Simulation summary

crystal; space group; case; experiment; theory; remark; result
trigonal Hf3Zr2S6Se4; P3m1, #156; v_Zr^{0} (next to 6 S), 45-atom simulation cell, with respect to the elemental phases; -; MACE-MPA-0+D3(BJ) (machine-learned potential); -; E_form 6.64 eV
monoclinic AgAuS2; P2_1/c, #14; -; -; PBE0; doubtful: the k-points may have missed a band edge, or a crossing of bands; "calculated widest DOS gap near the Fermi level E_F 1.862 eV; calculated energy separation between the highest filled and lowest empty states 1.862 eV"
tetragonal Sc2Rh5P2; P4/mmm, #123; Rh_i^{0}, 36-atom supercell; -; DFT (LDA); -; density of states N(E) averaged over approximately E_F ± 0.4 eV 0.464 states/eV per atom
rock-salt TiN; Fm-3m; -; a = 4.249 Å; DFT (r2SCAN); -; length of lattice vector a 4.240 angstrom
orthorhombic Ti7VMo4Co4; Immm, #71; near configuration; -; PET-OMAD-S (machine-learned potential); -; pair binding energy (negative = bound) 0.002 eV
rhombohedral CaGeO3; R-3, #148; v_Ge^{0}, 40-atom simulation cell, with respect to the elemental phases; -; BLYP; doubtful: it includes the strain energy of another functional's geometry; E_form 9.74 eV
MgNi4As2; P42/mnm; -; -; DFT (r2SCAN); -; "length of lattice vector a 7.131 angstrom; c 3.657 angstrom"
GaAl4P2As3; I-4m2; (100) surface, 4.0 Å film; -; DFT-PBEsol; -; ionization potential 5.61 eV
KNaO; Cmmm; -; -; hybrid DFT (HSE06); -; "density ρ 2.074 g/cm³; mean nearest-neighbour distance 2.386 angstrom; K–neighbour distance averaged over the 3 closest atoms 2.633 angstrom; Na–neighbour distance averaged over the 3 closest atoms 2.333 angstrom"
monoclinic TiVPtSe6; Cm, #8; sheet, 1L nanosheet; -; rVV10; -; E_f -0.55 eV/atom
hexagonal HfAgZn(10-10) surface; P-62m, #189; film thickness 6.7 Å; -; DFT (r2SCAN); -; E_surf 1.70 J/m^2
monoclinic Y6GeTe3Se2; C2/m, #12; -; -; r2SCAN+SOC; -; calculated energy band gap 0.00 eV
Rb2NbO3F; -; (100) film, ~10 Å thick, outermost Rb replaced by Na; -; optB88-vdW; -; calculated energy band gap 0.96 eV
cubic MgRhNiIn; F-43m, #216; In_Ni^{0}, 32-atom supercell; -; DFT-PBEsol; -; density of states N(E) averaged over approximately E_F ± 0.4 eV 0.471 states/eV per atom
trigonal BaSrPt(11-20) surface; P3m1, #156; film thickness 6.6 Å; -; hybrid DFT (HSE06); doubtful: it includes the strain energy of another functional's geometry; E_surf 0.51 J/m^2
hexagonal Ti6BSb2; P-62m, #189; -; -; DFT-PBEsol; -; E_f -0.59 eV/atom
triclinic BaCrP2O7; P-1, #2; -; -; LDA+U; -; largest single-site spin moment (m_max) 3.781 μB
orthorhombic Cd3Zn2S3Se2(100) surface; Imm2, #44; film thickness 4.0 Å; -; DFT (LDA); -; EA 3.86 eV
V4WRu; -; (110) film, ~8 Å thick, outermost Ru replaced by Rh; -; DFT-PBEsol; -; calculated energy band gap 0.00 eV
tetragonal Ba2MgS2I2; I4/mmm, #139; -; -; DFT-PBEsol; -; E_f -1.93 eV/atom
monoclinic Y2Co2Ga; C2/m, #12; Pb_Ga, site fraction 1/6; -; DFT-PBEsol; -; "length of lattice vector a 3.717 angstrom; cell parameter along the b axis 13.05 angstrom; c 3.844 angstrom; ⟨d_NN⟩ (dopant site, 2-fold coordination) 2.758 angstrom; change in cell volume per atom 1.944 %"
Ta3Nb3Co7; R3m; W substituting for Ta (16-fold site), 1 in 12; -; r2SCAN+SOC; -; ΔE_sub 0.67 eV
hexagonal Mg3Y3IrPt2(10-10) surface; P-62m, #189; film thickness 12.6 Å; -; DFT-PBEsol; -; electron work function 3.17 eV
tetragonal CaFe2SiP; I4mm, #107; v_Si^{0}, 25-atom simulation cell, with respect to the elemental phases; -; DFT-PBEsol; -; E_form 3.66 eV